Ga4Te2SeS, sheet by PBEsol+D3(BJ) -> calculated widest gap in the density of states around E_F 1.444 eV, calculated energy gap between occupied and unoccupied states 1.444 eV
Sc5Si3(101) slab (space group No. 140), 7.1 Å film by DFT-HSE06 -> work function Φ 3.50 eV
Ti2Rh3Cu (space group No. 164), V_Cu^{0}, 36-atom cell, from the pure elements by MACE-MPA-0 (machine-learned potential) -> energy of formation 1.18 eV
AgCdInSe3(010) slab (space group No. 8), 8.5 Å film by PBEsol+D3(BJ) -> EA 4.44 eV
HfSTe, Br_S in a sheet, 25% Br by DFT (LDA) (remark: doubtful) -> work function Φ 4.67 eV
IrCoPbO6 (space group No. 149), Cu_i^{0}, 27-atom cell by r²SCAN+rVV10 (remark: doubtful: the cells may be in different spin or electronic states, so their differences needn't come from the stated change) -> mean density of states in a window of roughly ±0.4 eV centred on E_F 0.409 states/eV per atom
SrPt2ZnIn (space group No. 119), Pt_In^{0}, 25-atom cell by DFT-PBEsol -> mean density of states in a window of roughly ±0.4 eV centred on E_F 0.432 states/eV per atom
LuNiAl2(001) slab (space group No. 63), 10.2 Å film by DFT-HSE06 (remark: doubtful: it includes the strain energy of another functional's geometry) -> surface energy γ 1.98 J/m2
Hf2In4Ga (space group No. 127), V_Ga^{0}, 28-atom cell, from the pure elements by PET-MAD-S 1.6 (machine-learned potential) -> energy of formation 2.22 eV
Sc6Si2Te3Se (space group No. 2), V_Te^{0} (site 2 of 2), 36-atom cell, from the pure elements by DFT-PBEsol -> energy of formation 3.47 eV
La3Zn2CdGa9 (space group No. 22) by BEEF-vdW -> formation energy -0.48 eV atom⁻¹
YCuSi (space group No. 187), Cu_Y^{0}, 36-atom cell by r²SCAN+SOC -> mean density of states in a window of roughly ±0.4 eV centred on E_F 0.520 states/eV per atom